Q: What does DFT-PBE give for a neutral lanthanum vacancy defect in tetragonal LaCuOSe [P4/nmm, tetragonal] (32-atom cell)?
A: The calculated widest gap near the Fermi level is 1.807 eV and the calculated gap between filled and empty levels is 0.000 eV.
Measurements on undoped LaCuOSe (ZrCuSiAs type, P4/nmm) find a band gap of 2.8 eV.

Q: What does DFT-PBEsol give for a selenium-on-sulfur substitution in monoclinic KFeS2 [C2/c, monoclinic] (1 in 16)?
A: The calculated widest gap near the Fermi level is 0.503 eV and the calculated gap between filled and empty levels is 0.503 eV.
Experimentally, undoped KFeS2 (C2/c) has a band gap of 0.35 eV.

Task: estimate the PBE0 result for a neutral Zn-on-Mg antisite in Mg3ZnO4 [Pm-3m] (32-atom cell).
Answer: calculated widest gap near the Fermi level 4.794 eV and calculated gap between filled and empty levels 4.794 eV

Task: estimate the DFT-PBE result for a tungsten-on-tantalum substitution in rhombohedral Li2TaNbO6 [R3, rhombohedral] (1 in 4).
Answer: calculated widest gap near the Fermi level 2.779 eV and calculated gap between filled and empty levels 0.000 eV

Q: What does PBE0@PBE give for neutral antisite calcium on the magnesium sublattice in trigonal CaMg2As2 [P-3m1, trigonal] (30-atom cell)?
A: The calculated widest gap near the Fermi level is 2.678 eV and the calculated gap between filled and empty levels is 2.678 eV.

Q: What does rSCAN give for Ge substituting for Si (site 1 of 2) in ScSi2NbO8 [I-4m2] (1 in 6)?
A: The calculated widest gap near the Fermi level is 3.259 eV and the calculated gap between filled and empty levels is 3.259 eV.

Task: estimate the B3LYP result for Sb substituting for S (site 3 of 7) in W3MoS7Se [P3m1] (4.76% Sb) (remark: doubtful: the moment doesn't fit the electron count, so bands are partly filled on this k-mesh).
Answer: calculated widest gap near the Fermi level 0.861 eV, calculated gap between filled and empty levels 0.000 eV, net spin moment of the cell 0.777 μB and largest spin moment on one atom 0.138 μB

Q: What does vdW-DF-cx give for a boron-on-silicon substitution in monoclinic SiS2 [P2_1/c, monoclinic] (1 in 12)?
A: The calculated widest gap near the Fermi level is 2.573 eV and the calculated gap between filled and empty levels is 0.000 eV.

Task: estimate the DFT (LDA) result for a neutral As vacancy (site 2 of 2) in Al2PAs [P-4m2] (24-atom cell) (remark: doubtful).
Answer: calculated widest gap near the Fermi level 0.697 eV

Q: What does DFT-r2SCAN give for a neutral Ti vacancy (site 1 of 2) in BaSrTi2O6 [R3m] (40-atom cell) (remark: doubtful: the moment doesn't fit the electron count, so bands are partly filled on this k-mesh)?
A: The calculated widest gap near the Fermi level is 1.958 eV and the calculated gap between filled and empty levels is 0.000 eV.
Experiment gives Ba0.5Sr0.5TiO3 (alloy, Pm-3m) an optical gap of 3.2 eV (film, spin-coated at 8000 rpm on Si(100), annealed 850 C, reflectance Tauc plot).

Task: estimate the DFT-PBEsol result for tetragonal K3TaO8 [I-42m, tetragonal].
Answer: calculated widest gap near the Fermi level 3.158 eV and calculated gap between filled and empty levels 3.158 eV

Q: What does DFT-PBEsol give for a tin-on-gallium substitution in tetragonal GaP [I-4m2, tetragonal] (under +2.4% of biaxial strain in the (001) plane, 1 in 16)?
A: The calculated widest gap near the Fermi level is 1.070 eV and the calculated gap between filled and empty levels is 0.000 eV.
When undoped GaP (sphalerite) is measured, the band gap is 2.3 eV.